First-principles data

BaHg (Pm-3m), (110) surface, 17.3 Å film by PBEsol => mean nearest-neighbour (NN) spacing 3.457 Å, geometric slab thickness excluding atomic radii 14.57 Å, shortest interatomic distance d_min 3.397 Å
Ca4ZnO5 (I4/m), (110) surface, 5.3 Å film by RPBE (remark: doubtful: it includes the strain energy of another functional's geometry) => surface energy per unit area 1.15 J/m2
(010) CdSb-type zinc monoantimonide surface, 7.8 Å film by SevenNet-0 (machine-learned potential) => surface energy per unit area 0.23 J/m2
InAlPAs (P3m1), (11-20) surface, 8.2 Å film by PET-OMat-S (machine-learned potential) => surface energy per unit area 0.56 J/m2